First-principles data

CdZnS2 (space group P-4m2) by DFT (LDA) => lattice constant a 3.890 Å, lattice constant c 5.605 Å, density 4.735 g/cm³, mean distance to the nearest neighbour 2.358 Å, shortest distance from Cd to its first shell of neighbours 2.486 Å, longest distance from Cd to its first shell of neighbours 2.486 Å